Relaxed structures from a DFT study of Ni on S's site in free-standing monolayer 1T-HfS2

They can include metastable forms and reference structures, such as a clean host or a free molecule. Learned potentials proposed many of the starting structures, and made any amorphous part.

A slab (Hf36NiS71, charge -1, net moment 1 μB), relaxed in r2SCAN+rVV10:
108
Lattice="21.7999 0 0 -10.8999 18.8793 0 0 0 19" pbc="T T F"
S 1.866 1.019 7.926
S 19.932 1.02 7.928
S -0.001 4.255 7.926
S 3.68 4.224 8.039
S 18.118 4.223 8.039
S 10.899 16.727 8.041
S 5.477 1.057 8.095
S 16.321 1.057 8.096
S -1.838 7.363 8.095
S 1.836 7.363 8.096
S -0.001 10.496 8.136
S -7.26 16.754 8.096
S -3.628 16.779 8.136
S 3.626 16.779 8.137
S 7.258 16.754 8.097
S 9.091 1.058 8.158
S 12.707 1.058 8.159
S 7.28 4.205 8.154
S 10.899 4.203 8.174
S 14.518 4.204 8.154
S 9.087 7.346 8.187
S 12.711 7.345 8.187
S 5.463 7.35 8.154
S 16.334 7.35 8.154
S -3.646 10.492 8.159
S 3.644 10.493 8.159
S 7.272 10.486 8.175
S 10.899 10.484 8.188
S 14.526 10.486 8.174
S -5.454 13.624 8.159
S -1.822 13.633 8.16
S 1.819 13.634 8.16
S 5.452 13.625 8.16
S 9.083 13.62 8.156
S 12.715 13.62 8.155
S -0.001 16.786 8.16
Hf 0 0.053 9.335
Hf -1.775 3.123 9.333
Hf 1.771 3.122 9.331
Hf 3.628 0.003 9.476
Hf 18.171 0.005 9.476
Hf 5.425 3.144 9.544
Hf 16.371 3.145 9.545
Hf -3.62 6.275 9.545
Hf 0 6.288 9.475
Hf 3.619 6.275 9.546
Hf -9.095 15.755 9.546
Hf 9.092 15.757 9.548
Hf 7.262 0.003 9.573
Hf 10.899 0.003 9.6
Hf 14.536 0.003 9.574
Hf 9.076 3.148 9.608
Hf 12.721 3.148 9.608
Hf 7.26 6.29 9.605
Hf 10.899 6.293 9.628
Hf 14.539 6.29 9.605
Hf -5.449 9.435 9.608
Hf -1.818 9.436 9.573
Hf 1.816 9.436 9.573
Hf 5.447 9.435 9.609
Hf 9.081 9.441 9.628
Hf 12.716 9.441 9.628
Hf -7.272 12.592 9.61
Hf -3.637 12.586 9.601
Hf -0.001 12.586 9.593
Hf 3.634 12.586 9.602
Hf 7.27 12.593 9.609
Hf 10.898 12.594 9.606
Hf -5.455 15.735 9.574
Hf -1.819 15.734 9.592
Hf 1.817 15.734 9.593
Hf 5.453 15.736 9.575
Ni 0.001 2.1 10.862
S 3.529 2.104 10.898
S 18.269 2.104 10.899
S -1.771 5.153 10.899
S 1.768 5.152 10.898
S -9.14 17.919 10.9
S 9.139 17.919 10.9
S 7.228 2.098 11.018
S 10.899 2.096 11.043
S 14.57 2.098 11.019
S 5.415 5.225 11.004
S 16.383 5.225 11.004
S -0.001 8.343 10.976
S -3.615 8.359 11.018
S 3.613 8.359 11.019
S -5.449 11.539 11.044
S -1.816 11.525 11.026
S 1.814 11.525 11.027
S 5.447 11.539 11.044
S -7.286 14.717 11.02
S -3.645 14.693 11.027
S -0.001 14.685 11.039
S 3.642 14.693 11.027
S 7.284 14.717 11.02
S 10.899 14.724 11.006
S -1.83 17.836 11.026
S 1.827 17.836 11.026
S -5.493 17.856 10.976
S 5.49 17.856 10.977
S 9.069 5.24 11.053
S 12.728 5.24 11.053
S 7.255 8.383 11.054
S 10.899 8.391 11.074
S 14.543 8.383 11.053
S 9.084 11.551 11.054
S 12.713 11.551 11.054

A slab (Hf36NiS71, charge -2), relaxed in r2SCAN+rVV10:
108
Lattice="21.7999 0 0 -10.8999 18.8793 0 0 0 19" pbc="T T F"
S 1.868 1.02 7.922
S 19.927 1.021 7.924
S -0.003 4.258 7.926
S 3.678 4.224 8.026
S 18.117 4.224 8.029
S 10.898 16.728 8.024
S 5.476 1.056 8.089
S 16.32 1.057 8.092
S 7.279 4.205 8.146
S 14.518 4.205 8.148
S -1.838 7.363 8.093
S 1.833 7.364 8.092
S 5.462 7.35 8.147
S 16.334 7.351 8.148
S -0.003 10.496 8.125
S 9.082 13.62 8.147
S 12.715 13.62 8.146
S -7.259 16.756 8.089
S -3.628 16.779 8.122
S 3.625 16.78 8.124
S 7.256 16.757 8.091
S 9.091 1.057 8.153
S 12.706 1.058 8.154
S 10.899 4.204 8.162
S 9.086 7.345 8.181
S 12.711 7.345 8.182
S -3.646 10.493 8.154
S 3.642 10.493 8.153
S 7.271 10.485 8.161
S 10.899 10.484 8.181
S 14.525 10.485 8.162
S -5.453 13.624 8.153
S -1.823 13.633 8.154
S 1.819 13.634 8.154
S 5.45 13.625 8.153
S -0.002 16.788 8.154
Hf -0.001 0.053 9.331
Hf -1.775 3.122 9.336
Hf 1.771 3.122 9.333
Hf 3.626 0.004 9.472
Hf 18.17 0.005 9.473
Hf 5.424 3.144 9.539
Hf 16.371 3.145 9.541
Hf -3.62 6.275 9.542
Hf -0.001 6.288 9.475
Hf 3.618 6.275 9.54
Hf -9.095 15.756 9.537
Hf 9.092 15.758 9.539
Hf 7.261 0.003 9.569
Hf 10.898 0.003 9.596
Hf 14.535 0.004 9.571
Hf 9.075 3.148 9.603
Hf 12.719 3.149 9.604
Hf 7.259 6.29 9.601
Hf 10.899 6.294 9.624
Hf 14.539 6.29 9.602
Hf -1.819 9.437 9.571
Hf 1.814 9.437 9.571
Hf 5.446 9.436 9.603
Hf 9.081 9.441 9.623
Hf 12.715 9.441 9.624
Hf 16.35 9.436 9.604
Hf -7.272 12.592 9.604
Hf -3.637 12.587 9.597
Hf -0.002 12.587 9.589
Hf 3.633 12.587 9.596
Hf 7.269 12.593 9.602
Hf 10.898 12.595 9.6
Hf -5.456 15.736 9.569
Hf -1.82 15.735 9.588
Hf 1.815 15.735 9.588
Hf 5.452 15.736 9.57
Ni 0 2.095 10.858
S 3.529 2.104 10.898
S 18.267 2.104 10.9
S -1.772 5.154 10.9
S 1.769 5.153 10.898
S -9.141 17.918 10.897
S 9.139 17.918 10.897
S 7.226 2.099 11.021
S 10.897 2.097 11.041
S 14.569 2.099 11.023
S 5.415 5.226 11
S 9.067 5.241 11.049
S 16.38 5.226 11.001
S -0.002 8.343 10.975
S -3.617 8.36 11.023
S 3.613 8.359 11.022
S 7.254 8.383 11.049
S -5.451 11.541 11.042
S -1.818 11.527 11.024
S 1.814 11.526 11.024
S 5.446 11.54 11.04
S 9.084 11.553 11.049
S 12.711 11.553 11.049
S -7.288 14.718 11.021
S -3.647 14.693 11.024
S -0.002 14.686 11.043
S 3.642 14.692 11.023
S 7.284 14.718 11.021
S 10.898 14.724 10.999
S -1.831 17.838 11.024
S 1.825 17.837 11.024
S -5.495 17.856 10.972
S 5.49 17.856 10.974
S 12.727 5.241 11.051
S 10.898 8.392 11.078
S 14.541 8.383 11.051

A slab (Hf36NiS71, charge +2), relaxed in HSE06:
108
Lattice="21.8967 0 0 -10.9484 18.9631 0 0 0 19" pbc="T T F"
S 3.831 4.319 7.816
S 20.086 1.061 7.9
S 18.097 4.281 7.852
S 10.931 16.692 7.853
S 1.754 1.087 7.953
S 5.494 1.074 7.964
S 9.136 1.07 8.012
S 12.771 1.066 8.026
S 16.396 1.073 7.991
S -0.006 4.136 7.952
S 7.339 4.238 8.017
S 10.954 4.229 8.041
S 14.565 4.228 8.021
S -1.847 7.373 7.96
S 1.853 7.382 7.964
S 5.515 7.397 8.017
S 12.762 7.378 8.048
S 16.397 7.383 8.007
S -3.66 10.533 7.993
S 0.003 10.541 7.977
S 3.67 10.538 8.012
S 7.315 10.532 8.041
S 10.946 10.524 8.048
S 14.584 10.527 8.017
S -5.481 13.687 7.994
S -1.821 13.698 7.994
S 1.831 13.699 8.008
S 5.485 13.688 8.027
S 9.12 13.66 8.022
S 12.767 13.669 8.008
S -7.311 16.837 7.961
S 7.302 16.823 7.991
S -3.643 16.856 7.977
S 0.006 16.859 8.008
S 3.65 16.856 8.01
S 9.137 7.382 8.058
Hf 2.102 3.321 9.065
Hf 19.836 3.268 9.106
Hf 10.923 18.705 9.107
Hf -0.001 6.328 9.341
Hf 7.27 18.946 9.346
Hf -7.293 18.959 9.342
Hf 5.583 3.159 9.435
Hf 16.322 3.169 9.433
Hf -3.689 6.398 9.437
Hf 3.703 6.416 9.434
Hf -5.485 9.504 9.44
Hf -1.816 9.496 9.396
Hf 1.817 9.498 9.401
Hf -7.285 12.622 9.44
Hf -3.641 12.647 9.421
Hf -0.001 12.649 9.431
Hf 3.639 12.645 9.444
Hf -9.076 15.73 9.438
Hf 9.08 15.711 9.435
Hf -5.458 15.803 9.397
Hf -1.819 15.798 9.431
Hf 1.818 15.799 9.446
Hf 5.454 15.794 9.439
Hf -3.64 18.948 9.402
Hf -0.002 18.953 9.444
Hf 3.632 18.95 9.438
Hf 9.155 3.163 9.464
Hf 12.746 3.161 9.478
Hf 7.327 6.337 9.492
Hf 10.952 6.331 9.501
Hf 14.578 6.342 9.482
Hf 5.492 9.508 9.464
Hf 9.134 9.479 9.501
Hf 12.769 9.479 9.485
Hf 7.286 12.619 9.479
Hf 10.956 12.614 9.483
S 3.566 2.168 10.714
S -1.816 5.167 10.726
S 1.836 5.166 10.713
S -9.206 17.967 10.728
S 18.273 2.259 10.811
S 0 8.379 10.815
S -5.517 17.934 10.816
S 5.517 17.934 10.85
S 9.268 17.856 10.812
S 7.292 2.091 10.877
S 10.945 2.094 10.904
S 14.603 2.101 10.893
S 5.46 5.259 10.86
S 9.125 5.258 10.918
S 12.78 5.264 10.917
S 16.433 5.276 10.861
S -3.632 8.43 10.865
S 3.632 8.431 10.877
S 7.291 8.434 10.918
S 10.956 8.433 10.931
S 14.614 8.441 10.901
S -5.463 11.595 10.874
S -1.824 11.574 10.85
S 1.815 11.573 10.861
S 5.461 11.592 10.904
S 9.124 11.596 10.917
S 12.792 11.596 10.902
S -0.007 14.745 10.871
S -7.288 14.763 10.866
S -3.661 14.757 10.851
S 3.65 14.753 10.88
S 7.296 14.756 10.894
S 10.961 14.754 10.862
S -1.843 17.909 10.862
S 1.829 17.909 10.88
Ni 19.819 0.907 11.184

A slab (Hf36NiS71, charge +2), relaxed in HSE06:
108
Lattice="21.8967 0 0 -10.9484 18.9631 0 0 0 19" pbc="T T F"
S 3.877 4.338 7.916
S 18.069 4.317 7.918
S 10.954 16.597 7.915
S 20.08 1.067 7.976
S -0.007 4.201 7.977
S 1.861 7.396 8.039
S 7.298 16.814 8.038
S 1.731 1.108 8.134
S 5.526 1.082 8.053
S 9.142 1.08 8.118
S 12.763 1.08 8.115
S 16.382 1.079 8.05
S 7.348 4.241 8.149
S 14.563 4.241 8.144
S -1.867 7.397 8.051
S 5.544 7.408 8.118
S 16.382 7.391 8.144
S -3.678 10.531 8.115
S -0.003 10.541 8.062
S 3.682 10.533 8.095
S 9.13 13.619 8.118
S 12.775 13.64 8.149
S -5.489 13.667 8.118
S -1.833 13.689 8.086
S 1.828 13.694 8.075
S 5.492 13.669 8.095
S -7.297 16.797 8.052
S -3.643 16.852 8.083
S 0.002 16.866 8.086
S 3.642 16.856 8.062
S 10.955 4.237 8.176
S 9.152 7.38 8.198
S 12.767 7.378 8.205
S 7.333 10.515 8.154
S 10.958 10.508 8.198
S 14.581 10.518 8.176
Hf 19.822 3.305 9.127
Hf 2.057 3.415 9.153
Hf 10.844 18.634 9.152
Hf -0.005 6.36 9.408
Hf -7.17 18.889 9.376
Hf 7.263 18.948 9.408
Hf 16.328 3.153 9.545
Hf -3.69 6.406 9.545
Hf 3.719 6.437 9.509
Hf -1.818 9.503 9.499
Hf 1.822 9.51 9.481
Hf -3.637 12.634 9.539
Hf 3.643 12.646 9.513
Hf 0.003 12.651 9.508
Hf 9.058 15.685 9.509
Hf -5.438 15.764 9.513
Hf -1.811 15.795 9.509
Hf 1.819 15.795 9.508
Hf 5.448 15.791 9.481
Hf 3.634 18.946 9.499
Hf -3.598 18.951 9.513
Hf 0.013 18.956 9.539
Hf 5.543 3.178 9.551
Hf 9.144 3.165 9.598
Hf 12.747 3.163 9.592
Hf 7.335 6.334 9.617
Hf 10.957 6.326 9.649
Hf 14.583 6.329 9.628
Hf 5.498 9.51 9.571
Hf 9.138 9.473 9.645
Hf 12.773 9.472 9.648
Hf 16.408 9.503 9.592
Hf 7.286 12.608 9.571
Hf 10.955 12.604 9.617
Hf 14.605 12.622 9.598
Hf 12.792 15.733 9.55
Ni 1.705 1.123 10.359
S 3.59 2.197 10.843
S 18.358 2.152 10.787
S -1.809 5.149 10.787
S 1.825 5.224 10.809
S -9.232 17.916 10.843
S 9.162 17.931 10.808
S 0.006 8.39 10.901
S 1.82 11.581 10.938
S 0.005 14.746 10.945
S 3.654 14.757 10.938
S -5.496 17.922 10.923
S 5.51 17.923 10.901
S 7.292 2.084 10.984
S 10.957 2.08 11.015
S 14.619 2.077 10.987
S 16.46 5.246 10.981
S 5.449 5.276 10.973
S -3.613 8.425 10.987
S 3.629 8.442 10.966
S 7.282 8.436 11.044
S -5.446 11.595 11.015
S -1.807 11.58 10.952
S 5.451 11.602 10.995
S 9.108 11.6 11.044
S -7.283 14.767 10.984
S -3.639 14.756 10.96
S 7.277 14.76 10.966
S 10.929 14.767 10.972
S -1.826 17.897 10.96
S 1.841 17.898 10.952
S 12.786 5.246 11.058
S 9.121 5.253 11.058
S 10.953 8.425 11.085
S 14.623 8.427 11.058
S 12.785 11.598 11.057

A slab (Hf36NiS71, charge +1, net moment 1 μB), relaxed in HSE06:
108
Lattice="21.8967 0 0 -10.9484 18.9631 0 0 0 19" pbc="T T F"
S 1.854 1.049 7.907
S 20.043 1.049 7.908
S 0 4.237 7.927
S 3.746 4.268 8.008
S 18.153 4.268 8.01
S 10.949 16.736 7.988
S 5.507 1.078 8.091
S 16.39 1.078 8.092
S -1.856 7.395 8.082
S 1.856 7.395 8.081
S 0 10.546 8.123
S -1.829 13.697 8.148
S 1.83 13.697 8.147
S -7.296 16.82 8.074
S 7.297 16.82 8.075
S -3.643 16.857 8.13
S 3.644 16.857 8.13
S 9.134 1.075 8.168
S 12.764 1.075 8.168
S 7.318 4.228 8.178
S 10.949 4.228 8.209
S 14.581 4.228 8.179
S 5.503 7.384 8.166
S 9.133 7.375 8.221
S 12.765 7.375 8.221
S 16.395 7.383 8.167
S -3.671 10.537 8.152
S 3.672 10.537 8.152
S 7.314 10.525 8.193
S 10.949 10.52 8.212
S 14.583 10.524 8.193
S -5.484 13.679 8.152
S 5.485 13.679 8.152
S 9.127 13.662 8.156
S 12.771 13.662 8.156
S 0 16.867 8.154
Hf 1.899 3.21 9.221
Hf 19.999 3.21 9.224
Hf 10.949 18.889 9.193
Hf 0.001 6.335 9.447
Hf -7.297 18.956 9.435
Hf 7.298 18.956 9.436
Hf -1.822 9.491 9.546
Hf 1.823 9.491 9.545
Hf -9.114 15.788 9.536
Hf -5.47 15.802 9.548
Hf 5.471 15.802 9.548
Hf 9.114 15.788 9.536
Hf 10.949 -0.001 9.598
Hf 5.493 3.157 9.565
Hf 9.129 3.162 9.628
Hf 12.769 3.162 9.629
Hf 16.405 3.157 9.567
Hf -3.655 6.347 9.553
Hf 3.656 6.348 9.552
Hf 7.302 6.325 9.636
Hf 14.595 6.325 9.636
Hf -5.479 9.488 9.612
Hf 5.48 9.489 9.611
Hf -7.299 12.638 9.609
Hf -3.649 12.645 9.585
Hf 0 12.648 9.573
Hf 3.65 12.645 9.584
Hf 7.3 12.638 9.608
Hf 10.949 12.636 9.619
Hf -1.823 15.803 9.578
Hf 1.824 15.803 9.578
Hf -3.649 18.958 9.558
Hf 3.649 18.958 9.558
Hf 10.949 6.324 9.665
Hf 9.126 9.481 9.655
Hf 12.772 9.481 9.655
S -1.777 5.159 10.845
S 1.779 5.159 10.844
S -9.203 18.007 10.831
S 9.204 18.006 10.832
S 3.502 2.118 10.85
S 18.395 2.118 10.852
S 0.001 8.377 10.945
S -5.531 17.938 10.945
S 5.531 17.937 10.946
S 7.256 2.096 11.018
S 14.642 2.095 11.019
S 5.428 5.247 11.007
S 16.469 5.247 11.008
S -3.619 8.406 11.005
S 3.62 8.406 11.004
S -5.465 11.596 11.037
S -1.819 11.575 11.001
S 1.82 11.575 11.001
S 5.466 11.596 11.036
S 0 14.75 11.01
S -7.312 14.788 10.998
S -3.662 14.762 11.004
S 3.663 14.762 11.004
S 7.313 14.787 10.998
S 10.949 14.797 10.989
S -1.843 17.912 11.011
S 1.843 17.912 11.012
Ni 0.005 1.941 11.068
S 10.949 2.096 11.054
S 9.11 5.257 11.076
S 12.788 5.257 11.077
S 7.28 8.427 11.068
S 10.949 8.432 11.093
S 14.617 8.427 11.068
S 9.12 11.608 11.062
S 12.777 11.608 11.062

A slab (Hf36NiS71, charge +1, net moment 1 μB), relaxed in HSE06:
108
Lattice="21.8967 0 0 -10.9484 18.9631 0 0 0 19" pbc="T T F"
S 1.888 1.014 7.793
S 19.999 1.114 7.993
S -0.086 4.239 7.998
S 3.804 4.281 7.993
S 10.965 16.695 7.996
S 5.545 1.085 8.104
S 1.84 7.395 8.139
S -7.293 16.783 8.11
S 7.284 16.83 8.135
S 9.153 1.075 8.248
S 16.39 1.092 8.21
S 7.347 4.227 8.244
S 18.217 4.231 8.22
S -1.874 7.38 8.214
S 5.526 7.386 8.218
S -0.012 10.535 8.222
S 3.674 10.532 8.221
S 9.14 13.644 8.219
S -1.831 13.684 8.246
S 1.826 13.692 8.233
S 5.487 13.673 8.22
S -3.633 16.845 8.202
S 0.005 16.865 8.243
S 3.64 16.863 8.218
S 12.774 1.078 8.275
S 10.969 4.226 8.318
S 14.605 4.227 8.321
S 9.158 7.37 8.311
S 16.416 7.363 8.324
S -3.67 10.521 8.28
S 7.332 10.516 8.266
S 10.971 10.512 8.314
S 14.598 10.516 8.324
S -5.48 13.661 8.254
S 12.786 13.656 8.251
S 12.789 7.369 8.352
Hf 1.878 3.196 9.096
Hf 10.931 18.904 9.099
Hf -7.277 18.957 9.37
Hf 20.037 3.177 9.488
Hf 0.018 6.324 9.537
Hf 7.298 18.944 9.535
Hf 5.478 3.166 9.582
Hf 3.66 6.331 9.573
Hf 1.831 9.484 9.619
Hf -5.465 15.801 9.623
Hf 5.472 15.793 9.616
Hf 9.116 15.79 9.571
Hf 12.768 15.8 9.585
Hf -3.639 18.958 9.62
Hf 16.415 3.145 9.719
Hf 9.127 3.157 9.719
Hf 12.774 3.158 9.748
Hf -3.64 6.333 9.722
Hf 7.311 6.32 9.702
Hf -1.815 9.479 9.67
Hf 5.486 9.479 9.674
Hf 9.134 9.476 9.743
Hf -7.294 12.643 9.728
Hf -3.644 12.639 9.697
Hf 0.005 12.64 9.667
Hf 3.655 12.637 9.658
Hf 7.306 12.633 9.673
Hf 10.952 12.634 9.707
Hf -1.819 15.799 9.661
Hf 1.827 15.798 9.665
Hf 0.006 18.96 9.692
Hf 3.653 18.955 9.665
Hf 10.958 6.317 9.776
Hf 14.608 6.316 9.785
Hf -5.471 9.482 9.753
Hf 12.781 9.477 9.78
S 3.458 2.094 10.833
S 1.811 5.089 10.829
S 9.261 18.007 10.828
S -9.215 18.111 10.834
Ni 0.981 1.544 11.032
S 18.376 2.071 11.012
S -1.729 5.167 11.013
S 5.417 5.228 11.046
S 0.029 8.362 11.039
S 10.951 14.825 11.048
S 5.541 17.915 11.037
S -5.562 17.963 10.965
S 7.231 2.095 11.068
S 14.635 2.075 11.147
S 3.632 8.377 11.053
S 7.279 8.418 11.141
S -1.807 11.576 11.111
S 1.833 11.563 11.081
S 5.475 11.587 11.102
S 9.12 11.612 11.143
S 0.003 14.747 11.098
S -7.326 14.822 11.073
S -3.666 14.774 11.093
S 3.674 14.753 11.079
S 7.331 14.789 11.051
S -1.853 17.912 11.091
S 1.843 17.9 11.108
S 10.943 2.087 11.154
S 12.783 5.248 11.204
S 16.473 5.237 11.168
S 9.099 5.253 11.166
S -3.603 8.41 11.151
S 10.944 8.431 11.201
S 14.619 8.429 11.207
S -5.46 11.605 11.16
S 12.772 11.62 11.171

A slab (Hf36NiS71, charge +1, net moment 1 μB), relaxed in HSE06:
108
Lattice="21.8967 0 0 -10.9484 18.9631 0 0 0 19" pbc="T T F"
S 1.85 1.048 7.906
S 20.038 1.048 7.908
S -0.004 4.237 7.928
S 3.742 4.267 8.009
S 18.149 4.266 8.012
S 10.944 16.734 7.986
S 5.503 1.077 8.092
S 16.386 1.077 8.094
S -1.86 7.393 8.084
S 1.852 7.393 8.083
S -0.004 10.543 8.125
S -1.833 13.696 8.149
S 1.825 13.696 8.149
S -7.3 16.819 8.073
S 7.292 16.82 8.074
S -3.647 16.856 8.13
S 3.639 16.856 8.131
S 9.13 1.074 8.169
S 12.76 1.074 8.17
S 7.313 4.226 8.18
S 10.945 4.226 8.211
S 14.577 4.226 8.182
S 5.498 7.381 8.168
S 9.129 7.372 8.222
S 12.761 7.372 8.223
S 16.391 7.381 8.17
S -3.675 10.535 8.154
S 3.667 10.535 8.153
S 7.31 10.522 8.193
S 10.945 10.517 8.211
S 14.579 10.522 8.194
S -5.488 13.677 8.152
S 5.48 13.678 8.152
S 9.122 13.66 8.154
S 12.767 13.66 8.154
S -0.004 16.865 8.155
Hf 1.894 3.209 9.222
Hf 19.996 3.208 9.225
Hf 10.945 18.887 9.19
Hf -0.003 6.333 9.449
Hf -7.301 18.954 9.435
Hf 7.293 18.955 9.437
Hf -1.827 9.49 9.548
Hf 1.819 9.49 9.547
Hf -5.474 15.8 9.548
Hf 5.467 15.8 9.548
Hf 9.11 15.786 9.534
Hf 12.779 15.786 9.534
Hf 5.489 3.155 9.567
Hf 9.125 3.161 9.63
Hf 12.765 3.16 9.631
Hf 16.401 3.156 9.569
Hf -3.658 6.345 9.556
Hf 3.652 6.346 9.554
Hf 7.298 6.323 9.637
Hf 14.591 6.323 9.639
Hf 5.476 9.487 9.612
Hf 16.414 9.486 9.613
Hf -3.653 12.643 9.586
Hf -0.004 12.646 9.574
Hf 3.645 12.643 9.586
Hf 7.295 12.637 9.608
Hf 10.945 12.634 9.618
Hf 14.594 12.636 9.608
Hf -1.827 15.802 9.579
Hf 1.82 15.802 9.579
Hf -3.652 18.957 9.559
Hf -0.004 18.961 9.6
Hf 3.645 18.957 9.56
Hf 10.945 6.322 9.667
Hf 9.122 9.479 9.655
Hf 12.768 9.479 9.656
S -1.781 5.156 10.847
S 1.774 5.155 10.845
S -9.208 18.005 10.829
S 9.201 18.005 10.83
S 3.497 2.116 10.851
S 18.392 2.115 10.853
S -0.003 8.375 10.947
S -5.536 17.936 10.945
S 5.528 17.935 10.947
S 7.251 2.093 11.02
S 14.638 2.093 11.021
S 5.424 5.245 11.009
S 16.466 5.245 11.011
S -3.624 8.404 11.007
S 3.616 8.404 11.006
S -5.47 11.595 11.037
S -1.823 11.574 11.003
S 1.816 11.574 11.003
S 5.462 11.594 11.037
S -0.004 14.748 11.011
S -7.317 14.787 10.996
S -3.667 14.761 11.004
S 3.659 14.761 11.004
S 7.31 14.786 10.997
S 10.945 14.796 10.988
S -1.848 17.91 11.013
S 1.839 17.91 11.013
Ni 0 1.934 11.069
S 10.944 2.094 11.056
S 9.105 5.255 11.078
S 12.784 5.255 11.079
S 7.276 8.426 11.069
S 10.945 8.43 11.094
S 14.613 8.426 11.07
S 9.117 11.607 11.061
S 12.773 11.607 11.061

A slab (Hf36NiS71, charge +2, net moment 2 μB), relaxed in HSE06:
108
Lattice="21.8967 0 0 -10.9484 18.9631 0 0 0 19" pbc="T T F"
S 1.853 1.037 7.819
S 3.78 4.28 7.929
S 10.957 16.709 7.929
S 5.527 1.088 8.013
S 20.071 1.102 7.953
S -0.043 4.191 7.953
S 18.09 4.305 7.983
S -7.302 16.792 8.013
S 9.143 1.085 8.133
S 12.763 1.085 8.149
S 16.387 1.09 8.088
S 7.341 4.246 8.139
S -1.874 7.388 8.088
S 1.84 7.384 8.064
S 5.505 7.385 8.146
S -3.681 10.528 8.149
S -0.007 10.538 8.107
S 3.665 10.533 8.132
S 12.767 13.643 8.139
S -5.491 13.663 8.133
S -1.831 13.688 8.122
S 1.827 13.694 8.125
S 5.484 13.683 8.133
S 9.13 13.664 8.147
S -3.638 16.85 8.084
S 7.299 16.839 8.064
S 0.004 16.865 8.122
S 3.644 16.861 8.108
S 10.943 4.242 8.201
S 14.56 4.246 8.179
S 9.132 7.382 8.218
S 12.755 7.385 8.235
S 16.376 7.391 8.179
S 7.316 10.525 8.181
S 10.946 10.524 8.219
S 14.572 10.526 8.201
Hf 1.946 3.225 9.097
Hf 10.954 18.826 9.097
Hf 19.853 3.287 9.205
Hf -7.251 18.935 9.288
Hf 18.235 0.002 9.438
Hf -0.008 6.331 9.438
Hf 5.544 3.187 9.475
Hf 3.659 6.362 9.524
Hf -1.822 9.496 9.536
Hf 1.816 9.491 9.525
Hf 12.785 15.729 9.475
Hf -5.452 15.79 9.507
Hf -1.816 15.798 9.54
Hf 5.462 15.805 9.526
Hf 9.093 15.774 9.524
Hf -3.628 18.95 9.507
Hf 3.639 18.954 9.536
Hf 9.14 3.159 9.618
Hf 12.746 3.166 9.619
Hf 16.337 3.159 9.581
Hf 7.307 6.344 9.632
Hf -3.691 6.396 9.581
Hf 5.473 9.496 9.589
Hf 16.404 9.502 9.619
Hf -7.289 12.629 9.618
Hf -3.642 12.643 9.564
Hf 0.001 12.646 9.554
Hf 3.643 12.646 9.562
Hf 7.286 12.637 9.589
Hf 10.933 12.623 9.633
Hf 1.822 15.8 9.554
Hf 0.003 18.957 9.564
Hf 10.942 6.33 9.675
Hf 14.574 6.335 9.66
Hf 9.121 9.483 9.656
Hf 12.762 9.483 9.675
S 3.522 2.095 10.798
S 18.354 2.144 10.839
S 1.79 5.104 10.781
S -1.803 5.157 10.839
S -9.177 18.025 10.798
S 9.249 18.022 10.781
S 0.001 8.364 10.933
S 5.53 17.941 10.933
S -5.546 17.951 10.869
S 7.238 2.092 10.966
S 10.937 2.086 11.039
S 14.612 2.087 11.02
S 5.419 5.222 10.964
S 16.449 5.252 11.018
S -3.625 8.427 11.02
S 3.616 8.395 10.982
S -5.461 11.609 11.039
S -1.819 11.579 10.987
S 1.818 11.571 10.981
S 5.459 11.597 11.018
S -7.316 14.809 10.966
S -3.664 14.772 10.973
S -0.004 14.752 10.984
S 3.661 14.764 10.981
S 7.311 14.795 10.982
S 10.961 14.819 10.965
S -1.852 17.911 10.973
S 1.836 17.91 10.987
S 9.095 5.252 11.069
S 12.77 5.252 11.084
S 7.266 8.43 11.061
S 10.934 8.436 11.103
S 14.609 8.438 11.084
S 9.106 11.616 11.061
S 12.773 11.621 11.069
Ni 1.402 1.297 11.181
